Calculated properties

r2SCAN gives diffusion of the interstitial Al along the Σ13 (510)[001] symmetric tilt grain boundary in rock-salt TiN (remark: not checked against measurements; a path might leave an antisite behind) a migration barrier along [1-50] of 6.98 eV, a lowest activation energy for migration along the boundary minus that in the bulk of -1.24 eV and a migration barrier in the easiest direction minus the bulk's, plus the segregation energy of -9.66 eV. PBEsol gives vacancy-assisted diffusion of substitutional calcium on aluminum sites in theta-Al2O3 (path: the lowest for long-range travel along one line, charge -4) (remark: depends on the cell's size; not checked against measurements) a diffusion barrier of 3.10 eV. r2SCAN predicts that niobium diffusion by exchange with a vacancy in RuSi (space group Pm-3m) (on the Si sublattice, in a pair with one Si vacancy) (remark: not checked against measurements; activation energies built on it missed their lab check) has a barrier to long-range 3D migration of 4.20 eV and a highest saddle-point energy for solute jumps, relative to the most stable solute–vacancy pair of 4.20 eV. RPBE predicts that Σ3 (112)[1-10] symmetric tilt grain-boundary diffusion of interstitial N in CsCl-type RuAl (remark: not checked against measurements) has a migration barrier along [1-10] of 1.74 eV, a migration barrier along [11-1] of 2.28 eV, a lowest activation energy for migration along the boundary minus that in the bulk of 0.10 eV and a migration barrier in the easiest direction minus the bulk's, plus the segregation energy of -0.86 eV. RPBE predicts that diffusion of the pair of substitutional P and a vacancy on Al sites in bulk CsCl-type RhAl (remark: not checked against measurements) has a migration barrier E_m of 2.13 eV. optB86b-vdW on r²SCAN geometries predicts that Fe migration by the vacancy mechanism in Nb4N3 (space group I4/mmm) (on Nb's site, paired with a vacancy of Nb) (remark: not checked against measurements; activation energies built on it missed their lab check) has an in-plane migration barrier, (001) plane of 3.10 eV, an upper bound on the barrier to 3D long-range migration, E_m of 3.17 eV and a highest saddle-point energy for solute jumps, relative to the most stable solute–vacancy pair of 1.19 eV. RPBE on r²SCAN geometries gives hafnium diffusion by exchange with a vacancy in Ni3Si (space group Pm-3m) (starting from Hf_Ni + V_Ni, lowest-energy pair with Hf moved to the Si site) (remark: not checked against measurements; an upper bound; activation energies built on it missed their lab check) a barrier to long-range 3D migration of 0.99 eV and a highest saddle-point energy for solute jumps, relative to the most stable solute–vacancy pair of 0.07 eV. PBEsol gives diffusion of the Sc vacancy along the coincidence interface of Al3Sc(111) with N-terminated wurtzite AlN(000-1) (surface cell ratio 4:13, misorientation 13.9°, ε1 = 3.2% and ε2 = 3.2% in AlN) (remark: the same calculation in r2SCAN missed its lab check; an idealized interface) a migration barrier along [10-1] of 2.67 eV, a migration barrier along [-12-1] of 2.92 eV, a lowest activation energy for migration along the boundary minus that in the bulk of -0.85 eV and a migration barrier in the easiest direction minus the bulk's, plus the segregation energy of -1.72 eV. PBEsol on r²SCAN geometries gives interstitial tin (Sn_i) diffusion in Ti2CN (space group I4_1/amd) (ordered phase of the alloy) (remark: not checked against measurements) an in-plane migration barrier, (001) plane of 2.94 eV, a barrier to long-range 3D migration of 3.15 eV and a formation energy of the highest transition state for Sn migration, referenced to bulk Sn of 15.21 eV. optB86b-vdW on r²SCAN geometries predicts that Al migration by the vacancy mechanism in Ni2Si (space group Pnma) (on Ni's site, paired with a vacancy of Ni, axes b < a < c) (remark: not checked against measurements; activation energies built on it missed their lab check) has a migration energy along [100] of 1.31 eV, an upper bound on the barrier to 3D long-range migration, E_m of 1.52 eV and a highest saddle-point energy for solute jumps, relative to the most stable solute–vacancy pair of 1.03 eV. r2SCAN gives interstitial zinc (Zn_i) diffusion in B1 MgO (path: the lowest for long-range travel, charge 0) (remark: not checked against measurements) a diffusion barrier of 0.85 eV, a migration volume (positive if pressure raises the barrier) of 3.5 Å^3, a lowest slope of migration energy vs. tensile biaxial strain in the (001) plane among hop orientations of -60 meV/%, a maximum ∂E_m/∂ε_biax over orientations, (001) plane, tensile strain positive of -34 meV/%, a lower limit over orientations of the slope of hopping barrier versus tensile strain, uniaxial loading along [110] of -106 meV/% and a maximum strain derivative of the migration barrier over orientations, uniaxial stress along [110] (tensile strain positive) of 49 meV/%. r2SCAN predicts that lithium diffusion by exchange with a vacancy in MoP (space group P-6m2) (on the Mo sublattice, in a pair with one Mo vacancy) (remark: not checked against measurements; a structure wasn't relaxed in its final electronic state; a saddle isn't fully relaxed; activation energies built on it missed their lab check) has an in-plane migration barrier, (001) plane of 3.85 eV, an upper bound on the barrier to 3D long-range migration, E_m of 5.26 eV and a highest saddle-point energy for solute jumps, relative to the most stable solute–vacancy pair of 0.64 eV.